transition-state theory on ωB97M-V//r²SCAN+rVV10 gives the reaction O-H* + Ru(tmm)(CO)3 → O-Ru(CO)3(tmm·H)* (Ru(tmm)(CO)3 = tricarbonyl(trimethylenemethane)ruthenium) at a full inhibitor layer of acetic acid (bound by AcOH + OH* → C2H3O2* + H2O; 6.7 per nm²), less one molecule per cell, on amorphous HfO2 with 6.7 OH/nm² (lateral cell area 1.19 nm², under 10 Pa of gas) (remark: not checked against measurements; a surface atom is drawn up, over an unknown barrier; an unconfirmed saddle; one patch of a glass that a learned potential made; the product can fall back, so it assumes a further step that takes 1 s; with estimated vibrations) a log₁₀ of the net reaction rate per surface site (s⁻¹) at 150 °C, side reactions ignored of -20.9, a log₁₀ of the net reaction rate per surface site (s⁻¹) at 250 °C, side reactions ignored of -19.7 and a log₁₀ of the net reaction rate per surface site (s⁻¹) at 350 °C, side reactions ignored of -18.8.
LC-ωPBE-D3(BJ)/SMD//B3LYP-D4 gives aqueous Si–C bond cleavage by H2O, assisted by NH3, in the low-k organosilicate model cluster SiF3-CH3 (3 additional explicit water molecules, 1 M etchant, associative pathway, not the lowest path found) (remark: this method missed its lab check) a Gibbs free energy barrier at 25 °C (largest rise from the reactants or any preceding minimum) of 141.2 kJ/mol.
CCSD(T)//ωB97X-D3(BJ) predicts that the gas-phase dissociative ionization e⁻ + YH2(NH2) → YH2 + NH2⁺ + 2 e⁻ (remark: not checked against measurements) has a thermodynamic threshold energy at 0 K of 15.54 eV.
r²SCAN on r²SCAN+rVV10 geometries gives an isolated slab with 8 metal-atom layers built from bulk P21/c Hf0.5Zr0.5O2 in the (111) orientation (alternating planes of hafnium and zirconium, lateral lattice allowed to relax, areas as originally cut, pristine surfaces) (remark: not checked against measurements) a surface energy per unit area (mean of both faces) of 1.38 J m-2, a total energy relative to the bulk m-phase (P21/c) of 264.4 meV per cation and a magnitude of the vacuum potential step across the slab of 0.03 eV.
optB86b-vdW on r²SCAN geometries gives Si on Al's site in Al3Sc (space group Pm-3m) (rich limits set by the pure elements or spontaneous vacancies, ignoring other compounds) (remark: not checked against measurements) an E_sol(Si), Al-rich, μ_Si = E_bulk(Si) of 0.31 eV and an E_sol(Si), Sc-rich, μ_Si = E_bulk(Si) of -0.33 eV.
LAK on r²SCAN geometries predicts that a Ga atom (neighbours O at 1.82, 1.85, 1.88 and 1.94 Å; nearest metal Ga at 2.94 Å; 4.19 Å from the defect) at interstitial H (charge 0; as H on metal; nearest metals Ga at 1.9 Å, Ga at 2.5 Å, In at 2.7 Å, Ga at 2.7 Å and In at 2.7 Å) in amorphous In-Ga mixed oxide with a molar In-to-Ga ratio of 1:1 (remark: a learned potential made the glass; this form is never the stable one in HSE06) has a s-projected atomic spin population (PAW sphere) of 0.003 electrons, a p-projected spin density integrated over the atomic PAW sphere of 0.004 electrons and a local d spin magnetization in the PAW sphere of 0.001 electrons.
r²SCAN on r²SCAN+rVV10 geometries gives a surface Ta atom (bonded to H and 5 N; 0.6 Å below the adsorbate-free surface's top heavy atom; one of 4 alike) beside reacted SiH4 (split into SiH2 (on N and Ta) and 2 × H (on Ta)) on distorted form of the adsorbate-free c-TaN(100) surface (surface concentration Γ = 0.65 nm⁻²) (remark: the thin slab distorts; the surface is metastable, as it has a lower form; other products may be lower) a Bader atomic charge q(Ta) in the electronic ground state of 1.83 e, a q_Bader(Ta) with the core hole (hole charge included) of 1.31 e and an initial-state ΔBE(Ta 4f7/2) range across like atoms (max − min) of 0.08 eV.
optB88-vdW//rev-vdW-DF2 predicts that the CH3C(CH2)OH/Ru(0001) adsorption system (remark: the same calculation in rev-vdW-DF2 missed its lab check on binding energies) has a G_ads (harmonic), 10 Pa, 200 °C of -0.12 eV, a G_ads (harmonic), 10 Pa, 300 °C of 0.16 eV and a G_ads (harmonic), 10 Pa, 400 °C of 0.44 eV.
PBE0-D3(BJ)//ωB97X-D3(BJ) predicts that the gas-phase dissociation triaz → (CH3)2CHNNN + iPr (parent molecule: the neutral radical of the 1,3-diisopropyltriazenido ligand) (remark: not checked against measurements) has a bond dissociation energy at 0 K of 0.67 eV.
PBE0-D3(BJ)//ωB97X-D3(BJ) predicts that the NH2⁺ + P(NH2)2 + 2e⁻ fragmentation channel of gas-phase P(NH2)3 under electron impact (remark: not checked against measurements) has a thermodynamic threshold energy at 0 K of 14.47 eV.
HSE06 hybrid DFT predicts that Sc- and H-doped o-HfO2 (Pca2₁), Sc on 3.12% of cation sites and H on 1.56% of anion sites (fully relaxed, single Hf31ScO63H SQS) has a mean static relative permittivity at constant strain of 20.6, a clamped static relative permittivity along a (long axis) of 18.2, a static dielectric tensor component ε_22 at constant strain of 22.1 and a static dielectric constant parallel to the polarization axis c at constant strain of 21.4.
RPBE//r²SCAN+rVV10 predicts that the removal of one surface atom as AgI(g) on I-adsorbed Ag(111) (θ = 3.5 I/nm², initially adsorbate-free surface) (0.86 nm² surface cell) (remark: not checked against measurements; an upper bound) has an E_removal (easiest site found, any ligands from the surface) of 1.92 eV.
r2SCAN meta-GGA gives an isolated 1.24 nm thick (100) slab of CoSi2 (space group No. 225) (9 atomic layers thick, Si-terminated top and bottom, top side covered with 7.1 ordered N adatoms per nm²) (remark: this method missed its lab check on elements' work functions) a work function Φ averaged over both faces of 4.90 eV.
r2SCAN meta-GGA predicts that O vacancy near the amorphous SiO2/amorphous InGaZnO4 interface (model 2) (2.9 Å deep in the a-SiO2 layer measured from interface 1, bonded to 2 Si) (remark: one site in one model; the defect moves or rebonds away from this site; includes a wider rearrangement of the stack; the carrier is trapped on other atoms nearby; not converged with the cell's size; the same calculation in HSE06 missed its lab check) has a spacing of the (q/q−1) and (q+1/q) charge transition levels, U_eff = ε(q/q−1) − ε(q+1/q), at q = +1 of -0.25 eV.
HSE06 hybrid DFT predicts that t-Hf0.5Zr0.5O2 (P42/nmc) with 3.12% N on the anion sites and 1.56% compensating O vacancies (per O site) (fully relaxed, single Hf16Zr16O61N2 SQS) (remark: not checked against measurements) has a theoretical band gap (counting any defect levels) of 5.23 eV.
r2SCAN meta-GGA predicts that Si on Al's site next to a vacancy of Al in alpha-Al2O3 (space group R-3c) (in its lowest form at each charge) (remark: not checked against measurements) has a P_min (q = -2, E_F at VBM), lowest principal value of the elastic dipole tensor P_ij (P > 0 for expansion) of -3.8 eV, a median eigenvalue of P_ij for q = -2 and E_F = E_v (positive = lattice expansion) of 3.1 eV and a largest elastic dipole eigenvalue at charge -2, Fermi energy at the valence-band maximum (positive if the lattice expands) of 3.1 eV.